Calculated properties

bcc antimony, at p = 2 GPa / r2SCAN+SOC / density of states within about 0.2 eV of the Fermi level: 0.576 states/eV per atom / mean Fermi velocity: 14.88 10⁵ m/s
Mo1 Ni8 V1 (space group P4/m, tetragonal) / BLYP / density of states within about 0.2 eV of the Fermi level: 1.145 states/eV per atom
Ga5 Ru2 Sr1 (space group Immm, orthorhombic), sheared by +1.5% between the [010] and [100] axes / DFT-PBEsol / density of states within about 0.2 eV of the Fermi level: 0.495 states/eV per atom / energy relative to the unstrained cell: 0.615 meV/atom / shear stress: 0.714 GPa
Ba2ZnAl (space group Imm2), -2.25% biaxial strain in the (100) plane / DFT (r2SCAN) (remark: doubtful: the k-mesh, or the interpolation on it, may be too coarse) / density of states within about 0.2 eV of the Fermi level: 0.789 states/eV per atom / mean Fermi velocity: 3.763 10⁵ m/s / energy relative to the unstrained cell: 6.995 meV/atom
ordered Ni3Zn0.5Cd0.5 (space group P-6m2, hexagonal) / DFT (r2SCAN) / density of states within about 0.2 eV of the Fermi level: 0.840 states/eV per atom / spin polarisation near the Fermi level: -62.71 % / largest spin moment on one atom: 0.532 μB
Lu1 Pt5 (space group P6/mmm, hexagonal) / revTPSS / density of states within about 0.2 eV of the Fermi level: 0.774 states/eV per atom
Ge1 Os4 P3 Sr2 (space group Amm2, orthorhombic) / hybrid DFT (HSE06) / density of states within about 0.2 eV of the Fermi level: 0.263 states/eV per atom
Cr1 Ir3 (space group P6_3/mmc, hexagonal), +0.75% uniaxial strain parallel to [0001] / MVS / density of states within about 0.2 eV of the Fermi level: 0.769 states/eV per atom / spin polarisation near the Fermi level: 25.65 % / largest spin moment on one atom: 2.305 μB
La2 Ni4 Tl3 Zn1 (space group P-4m2, tetragonal) / MVS / density of states within about 0.2 eV of the Fermi level: 0.894 states/eV per atom
Fe2 Ru1 Ti1 (space group P4/mmm, tetragonal), same cell size and shape as VRuFe2 / revTPSS / density of states within about 0.2 eV of the Fermi level: 1.118 states/eV per atom / mean Fermi velocity: 3.134 10⁵ m/s / spin polarisation near the Fermi level: -30.99 % / largest spin moment on one atom: 1.494 μB
Co3 Cu4 Hf3 (space group P3m1, trigonal) / optPBE-vdW / density of states within about 0.2 eV of the Fermi level: 0.995 states/eV per atom / spin polarisation near the Fermi level: -40.75 % / largest spin moment on one atom: 1.715 μB
Hf2 In1 P1 (space group P6_3/mmc, hexagonal), under biaxial strain of +1.5% in the (0001) plane / DFT (r2SCAN) / density of states within about 0.2 eV of the Fermi level: 0.296 states/eV per atom / mean in-plane stress, positive in tension: 2.421 GPa
Y2PbSi (space group Amm2), on the lattice of Y2SiGe / r2SCAN+SOC / density of states within about 0.2 eV of the Fermi level: 0.415 states/eV per atom / mean Fermi velocity: 5.256 10⁵ m/s
Co7 Cr1 (space group P4/mmm, tetragonal), (001) in-plane biaxial strain of +3%, no out-of-plane cell relaxation / TASK / density of states within about 0.2 eV of the Fermi level: 0.981 states/eV per atom / spin polarisation near the Fermi level: -40.61 % / largest spin moment on one atom: 2.987 μB
Ba2 Bi1 Cu2 F2 Sb1 (space group P4mm, tetragonal) / OFR2 / density of states within about 0.2 eV of the Fermi level: 0.370 states/eV per atom
Nb5 Ni1 (space group Cmmm, orthorhombic), uniaxial strain ∥ [001]: +2%, transverse dimensions constant / DFT (r2SCAN) / density of states within about 0.2 eV of the Fermi level: 0.989 states/eV per atom / energy relative to the unstrained cell: 4.977 meV/atom / uniaxial stress, positive in tension: 5.120 GPa